Simulation summary

We ran r2SCAN on a Ga atom (bonded to 5 O; 3.42 Å from the defect) at interstitial H (charge -1; as a hydroxyl; nearest metals Ga at 2.3 Å, Ga at 2.6 Å, In at 2.9 Å, Ga at 2.9 Å and Zn at 3.0 Å) in amorphous InGaZnO4 generated with a cooling rate of 270 K/ps (remark: such values missed their lab check; a learned potential made the glass; metals trap two of the electrons, and in HSE06 such forms are almost never as stable as charge +1; includes a lasting rearrangement of the glass) and found that its ⁷¹Ga NMR quadrupolar coupling parameter C_Q is 15.5 MHz and its electric field gradient asymmetry parameter is 0.45.